Calculations on Ti3TaS4 (space group P-6m2) with r²SCAN with the coupling to phonons yield a linear specific heat coefficient at the r2SCAN level of 12.04 mJ/(mol K²).
With r²SCAN+U, we obtain for Al4 Cu3 Nd1 O12 (space group Im-3, No. 204) a mean atomic volume of 9.2 Å³/atom.
With r2SCAN, we obtain for AgAlGe2As4 (space group I-4) an ε∞ (r2SCAN) of 16.66.
With HSE06, we obtain for Cs2 Hg2 Sb4 Sn1 Zn1 (space group P42/mcm, No. 132) a formation energy per atom of -0.22 eV per atom.
With r²SCAN+U, we obtain for Cs4 Fe1 O6 Ru1 (space group C2, No. 5) a K0 of 46 GPa.
With r2SCAN, we obtain for Al1 Li1 Sb2 Sr1 (space group P2/m, No. 10) a shear modulus of elasticity of 27 GPa and a modulus of elasticity of 67 GPa.
Calculations on Al1 Hf1 In1 Si4 Y3 (space group Pm, No. 6) with r2SCAN yield a frequency of the softest optical mode at the Brillouin-zone center of 70 1/cm and a maximum zone-center phonon frequency without the nonanalytic correction of 402 1/cm.
With r²SCAN+U, we obtain for Ca1 Cu1 O2 (space group P4/mmm, No. 123) a mean atomic volume of 11.7 Å³/atom.
Calculations on Pd1 Pt1 S2 (space group I4122, No. 98) with HSE06 yield a formation energy per atom of -0.59 eV per atom.
With r2SCAN, we obtain for Be2 Ga3 Ni6 Ti1 (space group P4mm, No. 99) (remark: the magnetic order is undecided) a magnetization M of 0.17 Bohr magnetons per atom.
With r2SCAN, we obtain for B12 Sc7 Zn3 (space group Pmmm, No. 47) a density of 4.32 g/cm^3, an E_coh of 5.61 eV per atom and a density of states at the Fermi energy of 0.345 per eV per atom.
With PBEsol, we obtain for Pt3 Se3 Te1 (space group R3m, No. 160) a line resistivity at 8 nm linewidth and 300 K (square cross-section, spin-orbit effects included) of 34.8 uOhm cm.
With r2SCAN, we obtain for Ir1 La3 (space group Pnma, No. 62) a magnetization M of 0.16 Bohr magnetons per atom.
Calculations on CdGeN2 (space group Pna21) with r2SCAN yield a formation energy per atom of -0.11 eV per atom.
Calculations on F1 Ga1 O4 Se1 (space group C2/c, No. 15) with a calculation of effective masses (r²SCAN on HSE06's structure, without spin-orbit coupling) yield an abs(Ec↑ − Ec↓) of 0.00 eV, an energy of the next band above the CBM at the same k-point, relative to the CBM of 1.59 eV, a smallest separation ΔE_min to the next band for near-edge hole states of 0.18 eV, a smallest principal effective mass of holes of 2.19 m_e, a maximum eigenvalue of the hole effective-mass tensor of 6.69 m_e and an absolute VBM offset between spin channels of 0.00 eV.
Calculations on Mo1 Nd2 O6 (space group C2/c, No. 15) (temperature: 300) with r2SCAN yield a κL along the highest-κ direction at room temperature (r2SCAN, BTE) of 3.06 W m-1 K-1, a Tr(κL)/3 of the isotopically pure material at room temperature (BTE, r2SCAN functional) of 2.67 W m-1 K-1, a r2SCAN BTE 4ph share of heat-carrying phonon scattering at room temperature of 5.8 %, a thermal-conductivity-weighted median phonon mean free path at room temperature from r2SCAN BTE calculations of 25.3 nm, a r2SCAN phonon thermal conductivity in the a direction at room temperature from Boltzmann transport theory of 2.78 W m-1 K-1 and a r2SCAN lattice thermal conductivity κL in the b direction at room temperature from the phonon Boltzmann equation of 2.31 W m-1 K-1.
Calculations on zirconium silicon telluride (space group P4/nmm, No. 129) with r²SCAN, intrinsic part, bands filled at 300 K yield a σSH (r2SCAN, spin ∥ spin current) of 22 ħ/e S/cm and an intrinsic spin Hall conductivity calculated with r²SCAN of -212 ħ/e S/cm.
With r2SCAN, we obtain for V2NH (space group R-3m) a density of 6.06 g/cm^3, an energy above the convex hull of competing phases of -3 meV per atom, an E_coh of 4.97 eV per atom and a density of states at the Fermi energy of 0.42 per eV per atom.
Calculations on Ta2Zn3Al14Si (space group R-3m) with r²SCAN, from the optical spectrum yield a free-carrier plasma energy of 4.90 eV.
Calculations on wurtzite GaAs (space group P63mc) (temperature: 300) with r²SCAN+rVV10 yield a κL along the highest-κ direction at room temperature (r2SCAN, BTE) of 39.42 W m-1 K-1, a Tr(κL)/3 of the isotopically pure material at room temperature (BTE, r2SCAN functional) of 39.68 W m-1 K-1, a r2SCAN BTE 4ph share of heat-carrying phonon scattering at room temperature of 10.6 %, a thermal-conductivity-weighted median phonon mean free path at room temperature from r2SCAN BTE calculations of 166.9 nm, a r2SCAN phonon thermal conductivity in the a direction at room temperature from Boltzmann transport theory of 39.42 W m-1 K-1 and a r2SCAN lattice thermal conductivity κL in the b direction at room temperature from the phonon Boltzmann equation of 39.42 W m-1 K-1. In experiments on GaAs (zincblende, F-43m), the thermal conductivity is 44 W/(m K) (298 K).
Calculations on Tc2 Y1 (space group Pnma, No. 62) with r2SCAN yield a formation energy per atom of -0.14 eV per atom.
Calculations on indium gallium zinc oxide (space group Imma, No. 74) with HSE06 yield a magnetization M of 0.00 Bohr magnetons per atom.
With r²SCAN, from the Fermi surface, we obtain for Ag1 Hg3 (space group P-6m2, No. 187) a mean plasma energy ħω_p of 6.46 eV.
With r²SCAN+U, we obtain for Sr3LaCuMn2O9 (space group Cm) (remark: the magnetic order is undecided) a largest site-resolved magnetic moment of 3.07 Bohr magnetons, a magnetisation μ0M of 0.42 T, an absolute DOS spin polarization at EF of 36 % and an energetic preference for ferromagnetism over the lowest-lying alternative ordering of 0.0 meV per magnetic atom.